At the transition-state theory on r2SCAN+rVV10 (no better than guessing on published processes) level, the initial uptake of (cyclopentadienyl)tris(dimethylamido)hafnium after the inhibitor pyridine (100 Pa; a full layer wherever it stays) on bare Cu(111) vs. a-SiO2 (4.1 OH/nm²) (p_precursor = 10 Pa) (remark: this method missed its lab check on sticking probabilities; first steps on ideal surfaces, not a film's selectivity; one patch of a glass that a learned potential made; the slab has a lower form; this approach missed its lab check on selectivity; uptake on Cu(111) is rough) shows a log10 of the uptake rate on Cu(111) over that on SiO2 (150 °C) of -29.9, a log10 of the uptake rate on Cu(111) over that on SiO2 (250 °C) of -25.4 and a log10 of the uptake rate on Cu(111) over that on SiO2 (350 °C) of -0.8.